Calculated properties

When CGaN₃Zn (P4̄2₁m) is calculated with r2SCAN+rVV10, the average volume per atom is 12.2 Å^3/atom.
We ran DFT-r2SCAN on Ga₂Mo₄Ti (Pmm2) and found that its average volume per atom is 15.1 Å^3/atom.
We ran DFT-r2SCAN on AlF₈Sb (C2/m) and found that its average volume per atom is 13.0 Å^3/atom.
We ran r2SCAN+U on FeGaMg₂Mo₂O₈ (Pmma) and found that its average volume per atom is 11.2 Å^3/atom.
We ran r2SCAN+U on CuFeO₆Ru₂ (C2/m) and found that its average volume per atom is 11.0 Å^3/atom.
When AgAuGeSr (Imm2) is calculated with DFT-r2SCAN, the average volume per atom is 22.0 Å^3/atom.
When Sr3La2As4 (Cmcm) is calculated with DFT-r2SCAN, the average volume per atom is 32.8 Å^3/atom.
When IrO₅Sr₃ (C2/c) is calculated with DFT-r2SCAN, the average volume per atom is 14.7 Å^3/atom.
We ran DFT-r2SCAN on Ni₄SiSr (Pmma) and found that its average volume per atom is 14.2 Å^3/atom.
When Ba₄Ir₂LiO₁₂Y (R3̄m) is calculated with DFT-r2SCAN, the average volume per atom is 14.1 Å^3/atom.
We ran DFT-r2SCAN on Eu₂Se₅Y₂ (C2/m) and found that its average volume per atom is 29.6 Å^3/atom.
When GdTi4Fe5 (P4/mmm) is calculated with DFT-r2SCAN, the average volume per atom is 15.0 Å^3/atom.